Computed values

hydroxylated wurtzite ZnO(0001), with 5.6 bridging OH per nm², surface Zn atom (bonded to 4 O; 1.3 Å below the adsorbate-free surface's top heavy atom; one of 3 alike) beside the adsorbed product of the step O-ZnEt* + O3 → O-Zn(CH2CH2-OOOH)* (earlier: ZnEt2 binds at O-H and loses Et as C2H6), coverage 0.92 per nm²
functional: HSE06 ΔSCF on r2SCAN+rVV10 geometries
remark: its lab check passed, but had no case like this; the slab has an unscreened polarization field; the slab's own field lowers the top's lines by roughly 0.2 eV against the substrate's; its calibration, in a metal, may not carry over; the product may have lower forms
EB(Zn 2p3/2) (adsorbate-free surface E_vac = 0, calibrated to one experimental line): 1024.44 eV

bare non-crystalline InGaZnO4, surface Zn atom (bonded to 3 O, and to O of the adsorbate; 1.6 Å below the adsorbate-free surface's top heavy atom) beside intact adsorbed MeOH, surface coverage 0.86 nm⁻²
functional: PBEsol ΔSCF on r2SCAN+rVV10 geometries
remark: its lab check passed, but had no case like this; one small patch, and a learned potential made the glass; its calibration, in a metal, may not carry over
EB(Zn 2p3/2) (adsorbate-free surface E_vac = 0, calibrated to one experimental line): 1027.35 eV